DFT results

With PBEsol, we obtain for Sc3Ga2N5 in I-4m2 an average electron effective mass of 0.81 mₑ. With LAK, we obtain for Pb4Hf3O10 in I4/mmm an average electron effective mass of 0.43 mₑ. Calculations on Li2BaNb2O7 in I4/mmm with LDA yield an average electron effective mass of 0.38 mₑ. With PBEsol, we obtain for PbS in R3m an average electron effective mass of 0.84 mₑ. When PbS (Fm-3m) is measured, the electron mass is 0.1 m_e. Calculations on monoclinic HfO2 in P21/c with HSE06 yield an average electron effective mass of 1.35 mₑ. With r²SCAN+rVV10, we obtain for Sr2TeI2 in R-3m an average electron effective mass of 0.62 mₑ. With rSCAN, we obtain for Ga5PAs2Sb2 in I-4m2 an average electron effective mass of 0.04 mₑ. With r2SCAN, we obtain for double perovskite LiLa2NbO6 an average electron effective mass of 2.13 mₑ.